crystal; system; theory; remark; result
Pt diffusion in bulk hcp Ru; -; r2SCAN meta-GGA; this method missed its lab check; "relative energy of substitutional Pt, referenced to the most stable Pt state there 0.00 eV; relative stability of the Pt_Ru–V_Ru pair (energy above the most stable Pt state there) 2.60 eV"
Pt diffusion along the coincidence interface of Rh(111) with O-terminated α-quartz SiO2(0001); 13:4 lattice match, 13.9° rotation, strains of -1.5% and -1.5% in SiO2; GGA-PBEsol; "the same calculation in r2SCAN missed its lab check; an idealized interface"; "relative energy of substitutional Pt, referenced to the most stable Pt state there 0.00 eV; relative stability of the Pt_Rh–V_Rh pair (energy above the most stable Pt state there) 0.44 eV; excess energy of interstitial or interstitialcy Pt over the most favorable Pt state there 1.08 eV"